amorphous HfO2 with 6.7 OH per nm², reaction O-[C5H13O2Si]* + Hf(NMe2)4 → O-Hf(NMe2)3* + [C5H13O2Si]NMe2* (Hf(NMe2)4 = tetrakis(dimethylamido)hafnium) at a full inhibitor layer of trimethoxy(propyl)silane (bound by Si(nPr)(OMe)3 + H* → SiC5H13O2* + CH4O; 2.5 per nm²), 1.19 nm² cell, gas at 10 Pa | transition-state theory on optB88-vdW//r²SCAN+rVV10 (remark: not checked against measurements; from a constrained structure, not a true saddle; one patch of a glass that a learned potential made; with estimated vibrations) | base-10 logarithm of the unimolecular rate constant from the adsorbed state in s⁻¹ at 250 °C: -26.2
bare Ru(0001) surface, reaction [C2H3O2]* + MoO2Cl2 → Cl* + [C2H3O2]MoO2Cl* at a full inhibitor layer of acetic acid (bound by AcOH → C2H3O2* + ½ H2; 7.6 per nm²), 10 Pa gas pressure, 1.57 nm² cell | transition-state theory on rev-vdW-DF2//r²SCAN+rVV10 (remark: not checked against measurements; a lower path may exist; an unconfirmed saddle; the adsorbed precursor is ionized, so this holds only at about one per cell; with estimated vibrations) | base-10 logarithm of the unimolecular rate constant from the adsorbed state in s⁻¹ at 400 °C: -1.3
bare Cu(111) surface, reaction HfCpCl3 → HfCl3* + C5H5* (HfCpCl3 = trichloro(cyclopentadienyl)hafnium) at a full inhibitor layer of butanethiol (bound by BuSH → C4H9S* + ½ H2; 6.1 per nm²), 10 Pa gas pressure, 1.48 nm² cell | transition-state theory on rev-vdW-DF2//r²SCAN+rVV10 (remark: not checked against measurements; a surface atom is drawn up, over an unknown barrier; from a constrained structure, not a true saddle; its electronic state is in doubt; with estimated vibrations) | base-10 logarithm of the unimolecular rate constant from the adsorbed state in s⁻¹ at 250 °C: -28.6
amorphous SiO2 with 4.1 OH per nm², reaction [C4H12NSi]* + Mo(cht)(CO)3 → [C4H12NSi]Mo(cht)(CO)2* + CO (Mo(cht)(CO)3 = tricarbonyl(cycloheptatriene)molybdenum) at a full inhibitor layer of bis(dimethylamino)dimethylsilane (bound by SiMe2(NMe2)2 + H* → SiC4H12N* + C2H7N; 2.1 per nm²), less one molecule per cell,, 1.45 nm² cell, gas at 10 Pa | transition-state theory on ωB97M-V//r²SCAN+rVV10 (remark: not checked against measurements; a lower path may exist; from a constrained structure, not a true saddle; one patch of a glass that a learned potential made; the constraint may raise the top; the reference layer relaxed to a lower form; the slab has a lower form; with estimated vibrations) | base-10 logarithm of the unimolecular rate constant from the adsorbed state in s⁻¹ at 250 °C: -4.9
amorphous Si3N4 with 4.3 NH2 and 4.3 NH per nm², carrying the product of Ru(dmbd)(CO)3 → Ru(dmbd)(CO)2* + CO, reaction Ru(dmbd)(CO)2* + H2 → Ru(dmbd)(CO)(H2)* + CO (with the co-reactant's H-H bond parted), 1.16 nm² cell, gas at 10 Pa | transition-state theory on HSE06-D3(BJ)//r²SCAN+rVV10 (remark: not checked against measurements; its edge-sharing tetrahedra may be unusually reactive; one patch of a glass that a learned potential made; the ligand could probably leave far faster unaided; the slab has a lower form; with estimated vibrations) | base-10 logarithm of the unimolecular rate constant from the adsorbed state in s⁻¹ at 250 °C: -9.4
amorphous Al₂O₃ surface with an OH density of 7.2 nm⁻², reaction WF6 → WF5* + F*, 10 Pa gas pressure, 1.11 nm² cell | transition-state theory on rev-vdW-DF2//r²SCAN+rVV10 (remark: this method missed its lab check on sticking probabilities; a higher saddle may lie on the way; includes a surface proton's move; one patch of a glass that a learned potential made; other bonds change too; the saddle may be that of another motion; the slab has a lower form) | base-10 logarithm of the unimolecular rate constant from the adsorbed state in s⁻¹ at 250 °C: 10.4
bare W(110) surface, reaction Hf(NMe2)4 → Hf(NMe2)3* + NMe2* (Hf(NMe2)4 = tetrakis(dimethylamido)hafnium) at a full inhibitor layer of butanethiol (bound by BuSH → C4H9* + S* + ½ H2; 2.7 per nm²), 10 Pa gas pressure, 1.48 nm² cell | transition-state theory on rev-vdW-DF2//r²SCAN+rVV10 (remark: not checked against measurements; the inhibitors move aside, over an unknown barrier; with estimated vibrations) | base-10 logarithm of the unimolecular rate constant from the adsorbed state in s⁻¹ at 250 °C: -7.0